Calculated properties

DFT-r2SCAN predicts that LaAuGa6 (P4/mmm, no. 123) ((100)-plane biaxial strain: +1%) (remark: without LO-TO splitting) has an ω_max(Γ) of 246 cm⁻¹.
DFT-HSE06 predicts that SrCaNCl (P-3m1) (remark: doubtful: it includes the strain energy of another functional's geometry) has an E_form of -1.53 eV/atom.
BEEF-vdW gives MgScZn (P-62m, no. 189) a density of states N(E) averaged over approximately E_F ± 0.2 eV of 0.764 states/eV per atom.
r²SCAN+rVV10 predicts that GeO2 (Cmc21) has a calculated E_gap of 3.95 eV. In the lab, GeO2 (amorphous) shows an optical gap of 5.6 eV (absorption edge, fused glass).
DFT-r2SCAN gives YTl2BiSe3S (Pm, no. 6) an orientationally averaged effective hole mass (harmonic average) of 0.416 m_e, a max. Γ phonon freq. (computed cell) of 221.6 cm⁻¹ and a ΔE_mix vs. P2/m YTl2BiS4 and P2/m YTl2BiSe4 of -1.041 meV/atom.
DFT-HSE06 predicts that lanthanum sesquioxide (R-3c, no. 167) has a unit-cell parameter a of 6.217 Å, a cell length c of 15.71 Å, a crystallographic density D_x of 6.172 g/cm3 and a nearest-neighbor distance averaged over all atoms of 2.392 Å. Measurements on La2O3 (hexagonal, P-3m1) find a density of 6.51 g/cm³ (X-ray).
DFT-r2SCAN gives HfNb2O7 (Pa-3, no. 205) (pressure: 6 GPa) a unit-cell parameter a of 8.539 Å, a crystallographic density D_x of 5.081 g/cm3, a nearest-neighbor distance averaged over all atoms of 1.847 Å, a distance from hafnium to the closest atom in its first coordination shell of 2.034 Å, a distance from hafnium to the furthest atom in its first coordination sphere of 2.034 Å and a (V − V_0)/V_0 of -19.91 %.
Stillinger-Weber (force field) predicts that Cd3ZnTe4 (R3m) has a polycrystalline shear modulus in the Voigt-Reuss-Hill approximation of 20.01 GPa, a Young's modulus (Voigt–Reuss–Hill average) of 52.39 GPa, a C11 of 77.79 GPa, a C12 of 33.37 GPa, a C13 of 29.01 GPa and a C33 of 73.60 GPa.
BEEF-vdW predicts that Ti4NiPd (P4/mmm, no. 123) has a volume per atom of 15.5 Å^3/atom.
DFT-PBEsol gives TaCu6Al (P4/mmm, no. 123) a minimum optical phonon frequency ω_min at the Γ point (imaginary modes negative) of 94.35 cm⁻¹.
PET-OMat-S (machine-learned potential) predicts that SrZnSi (P6_3/mmc, no. 194) has an E_form of -0.43 eV/atom.
DFT-r2SCAN gives VCo2Zn (Fm-3m) a volume per atom of 11.5 Å^3/atom.
DFT-r2SCAN predicts that PbGe3 (R3m, no. 160) (same cell size and shape as SnGe3) has a density of states N(E) averaged over approximately E_F ± 0.2 eV of 0.093 states/eV per atom.
DFT (LDA) gives RbLi2BiBr3Cl3 (P1, no. 1) ((100)-plane biaxial strain: +1%) a strain energy of 0.555 meV/atom and an average in-plane stress (tensile positive) of 0.292 GPa.
DFT-PBEsol predicts that PbMn2O6 (P-31m, no. 162) (remark: not the ground state) has a v_t (polycrystal) of 3.176 km/s and an elastic Debye temperature θ_D of 473.8 K.
r²SCAN+D3(BJ) gives C5P4 (R3c) (at 1 GPa) a unit-cell parameter a of 9.578 Å, a cell length c of 13.17 Å, a crystallographic density D_x of 1.752 g/cm3, a nearest-neighbor distance averaged over all atoms of 1.508 Å, a distance from phosphorus to the closest atom in its first coordination shell of 1.544 Å and a distance from phosphorus to the furthest atom in its first coordination sphere of 1.545 Å.